{"formula": "TiZn", "sg": "P4/mmm, No. 123", "case": "(001) facet", "xc": "learned potential, on a structure that it relaxed and DFT didn't", "MLIP adsorption energy of Cl (MLIP-relaxed structure, no DFT relaxation) [eV]": -3.01, "E_ads of OH (MLIP energy and geometry, no DFT relaxation) [eV]": -2.39, "Cl adsorption energy minus OH adsorption energy from a machine-learned potential (geometry optimised with that potential, not DFT) [eV]": -0.62}